DFT results

Task: estimate the r2SCAN on RPBE geometries result for substitutional Zr solute on the Co site at the core of a basal-slip ⟨a⟩ edge dislocation in cobalt metal (Co) (P6$_{3}$/mmc) (Burgers vector 1/3⟨11-20⟩, line along ⟨1-100⟩, glide plane (0001), one defect per 8.7 Å of line) (remark: this method missed its lab check in other metals; this method wrongly puts fcc cobalt below hcp).
Answer: binding energy to the dislocation (positive = attractive) 0.71 eV

Task: estimate the HSE06 on r2SCAN geometries result for interstitial Na at the threading edge (a-type) dislocation in AlN (P63mc) (Burgers vector 1/3⟨11-20⟩, line along [0001], glide plane (1-100), core structure: 4 ring, one defect per 10.0 Å of line) (remark: the same calculation in r2SCAN missed its lab check in Si; the clean core has a lower form, which was corrected for; the core shifts or is rebuilt, so it depends on the defects' spacing).
Answer: binding energy to the dislocation in charge state +1 (positive = attractive) 3.46 eV and binding energy to the dislocation in charge state -1 (positive = attractive) 8.33 eV

Task: estimate the r²SCAN result for N_i at the Lomer dislocation in germanium (Ge) (Fd$\bar{3}$m) (Burgers vector 1/2⟨110⟩, line along ⟨110⟩, glide plane (001), core structure: 5/7 ring, one defect per 16.1 Å of line) (remark: this method missed its lab check in Si; may be much too strong, as the cell's other dislocations add to the shear; the crystal between the cell's cores is strongly sheared).
Answer: binding energy to the dislocation in charge state -1 (positive = attractive) 1.77 eV

Q: What does r²SCAN give for F interstitial at the perfect screw (0°) dislocation in elemental silicon (Si) (Fd$\bar{3}$m) (Burgers vector 1/2⟨110⟩, line along ⟨110⟩, core structure: glide set, reconstructed with a double period, one defect per 15.4 Å of line) (remark: this method missed its lab check)?
A: The binding energy to the dislocation in charge state +1 (positive = attractive) is 1.28 eV and the binding energy to the dislocation in charge state -1 (positive = attractive) is 1.36 eV.

Task: estimate the HSE06 on r2SCAN geometries result for Si_C at the Si core of the vacancy-type Frank partial in carborundum (SiC) (P6$_{3}$mc) (4H polytype, Burgers vector 1/4[0001], line along ⟨11-20⟩, fault plane (0001), lowest core structure found, one defect per 12.3 Å of line) (remark: the same calculation in r2SCAN missed its lab check in Si; the clean core has a lower form, which was corrected for; the core shifts or is rebuilt, so it depends on the defects' spacing).
Answer: binding energy to the dislocation in charge state 0 (positive = attractive) 4.08 eV

Q: What does HSE06 on r2SCAN geometries give for Fe substituting for Ga at the Ga core of a 30° Shockley partial in gallium(III) antimonide (GaSb) (F$\bar{4}$3m) (Burgers vector 1/6⟨112⟩, line along ⟨110⟩, glide plane (111), core structure: glide set, with its core atoms paired along the line, one defect per 17.3 Å of line) (remark: the same calculation in r2SCAN missed its lab check in Si; includes the potential of a charged line, which depends on the cell; an electronic state is unsure)?
A: The binding energy to the dislocation in charge state -1 (positive = attractive) is 0.15 eV.

Task: estimate the r²SCAN result for Zn_i at the Ga-terminated core of the Lomer dislocation in gallium monophosphide (GaP) (F$\bar{4}$3m) (Burgers vector 1/2⟨110⟩, line along ⟨110⟩, glide plane (001), core structure: 5/7 ring, one defect per 15.4 Å of line) (remark: this method missed its lab check in Si; may be much too strong, as the cell's other dislocations add to the shear; the crystal between the cell's cores is strongly sheared).
Answer: E$_{b}$ to the dislocation (E$_{b}$ > 0 attractive), E$_{F}$ at midgap, q$_{core}$ = 0, q$_{bulk}$ = +2 2.06 eV, binding energy to the dislocation in charge state +2 (positive = attractive) 1.74 eV, binding energy to the dislocation in charge state +1 (positive = attractive) 1.87 eV and binding energy to the dislocation in charge state 0 (positive = attractive) 2.12 eV

Q: What does r2SCAN on PBEsol geometries give for Ta-site Zr impurity at the edge dislocation (b = 1/2⟨111⟩) in elemental tantalum (Ta) (Im$\bar{3}$m) (Burgers vector 1/2⟨111⟩, line along ⟨112⟩, glide plane (110), one defect per 8.0 Å of line) (remark: this method missed its lab check)?
A: The binding energy to the dislocation (positive = attractive) is 0.64 eV.

Q: What does r²SCAN give for Ga-site Cu at a perfect 60° dislocation with Ga core in gallium monoarsenide (GaAs) (F$\bar{4}$3m) (Burgers vector 1/2⟨110⟩, line along ⟨110⟩, glide plane (111), core structure: glide set, with a 5/7 ring and a single period, one defect per 16.0 Å of line) (remark: this method missed its lab check in Si)?
A: The E$_{b}$ to the dislocation (E$_{b}$ > 0 attractive), E$_{F}$ − E$_{VBM}$ = 0.16 eV is 1.04 eV and the E$_{b}$ to the dislocation (E$_{b}$ > 0 attractive), E$_{F}$ − E$_{VBM}$ = 0.72 eV is 0.68 eV.

Q: What does HSE06 on r2SCAN geometries give for B substituting for Al at the Al core of a 30° Shockley partial in aluminium arsenide (AlAs) (F$\bar{4}$3m) (Burgers vector 1/6⟨112⟩, line along ⟨110⟩, glide plane (111), core structure: glide set, with its core atoms paired along the line, one defect per 16.1 Å of line) (remark: the same calculation in r2SCAN missed its lab check in Si)?
A: The binding energy to the dislocation in charge state 0 (positive = attractive) is 0.69 eV.

Q: What does r²SCAN give for Al_C at the 30° Shockley partial in carbon (C) (Fd$\bar{3}$m) (Burgers vector 1/6⟨112⟩, line along ⟨110⟩, glide plane (111), core structure: glide set, with its core atoms paired along the line, one defect per 10.1 Å of line) (remark: this method missed its lab check in Si)?
A: The E$_{b}$ to the dislocation (E$_{b}$ > 0 attractive), E$_{F}$ − E$_{VBM}$ = 0.07 eV is 2.75 eV and the E$_{b}$ to the dislocation (E$_{b}$ > 0 attractive), E$_{F}$ − E$_{VBM}$ = 4.16 eV is 2.35 eV.

Q: What does dielectric-dependent r2SCAN hybrid on r2SCAN geometries give for Ca substituting for Ga at an a-type threading edge dislocation (TED) in gallium mononitride (GaN) (P6$_{3}$mc) (Burgers vector 1/3⟨11-20⟩, line along [0001], glide plane (1-100), core structure: 5/7 ring, one defect per 10.4 Å of line) (remark: the same calculation in r2SCAN missed its lab check in Si)?
A: The binding energy of the defect to the dislocation, positive for attraction, Fermi level 51% of the way from VBM to CBM, charge state 0 at the core vs -1 in the bulk is 2.28 eV.

Q: What does HSE06 on r2SCAN geometries give for Si dopant on the P sublattice at the In-core Lomer dislocation (pure edge) in indium monophosphide (InP) (F$\bar{4}$3m) (Burgers vector 1/2⟨110⟩, line along ⟨110⟩, glide plane (001), core structure: 5/7 ring, one defect per 16.7 Å of line) (remark: the same calculation in r2SCAN missed its lab check in Si; the core shifts or is rebuilt, so it depends on the defects' spacing; includes the potential of a charged line, which depends on the cell; the crystal between the cell's cores is strongly sheared)?
A: The E$_{b}$ to the dislocation (E$_{b}$ > 0 attractive), E$_{F}$ at midgap, q$_{core}$ = +1, q$_{bulk}$ = -1 is 0.74 eV and the binding energy to the dislocation in charge state -1 (positive = attractive) is 0.56 eV.

Task: estimate the HSE06 on r2SCAN geometries result for Au substituting for Al at the Sb core of a 30° Shockley partial in aluminium antimonide (AlSb) (F$\bar{4}$3m) (Burgers vector 1/6⟨112⟩, line along ⟨110⟩, glide plane (111), core structure: glide set, with its core atoms paired along the line, one defect per 17.5 Å of line) (remark: the same calculation in r2SCAN missed its lab check in Si).
Answer: binding energy to the dislocation in charge state 0 (positive = attractive) 1.13 eV

Task: estimate the HSE06 on r2SCAN geometries result for Zn substituting for Al at the Al core of a 30° Shockley partial in aluminum monophosphide (AlP) (F$\bar{4}$3m) (Burgers vector 1/6⟨112⟩, line along ⟨110⟩, glide plane (111), core structure: glide set, with its core atoms paired along the line, one defect per 15.5 Å of line) (remark: the same calculation in r2SCAN missed its lab check in Si; includes the potential of a charged line, which depends on the cell).
Answer: binding energy of the defect to the dislocation, positive for attraction, Fermi level 55% of the way from VBM to CBM, charge state +1 at the core vs -1 in the bulk 1.23 eV and binding energy to the dislocation in charge state -1 (positive = attractive) -0.02 eV

Q: What does HSE06 on r2SCAN geometries give for Na on an interstitial site at the Te core of the interstitial-type Frank partial dislocation in cadmium(II) telluride (CdTe) (F$\bar{4}$3m) (Burgers vector 1/3⟨111⟩, line along ⟨110⟩, fault plane (111), lowest core structure found, one defect per 18.5 Å of line) (remark: the same calculation in r2SCAN missed its lab check in Si; the clean core has a lower form, which was corrected for; includes the potential of a charged line, which depends on the cell)?
A: The binding energy to the dislocation in charge state +1 (positive = attractive) is 0.92 eV.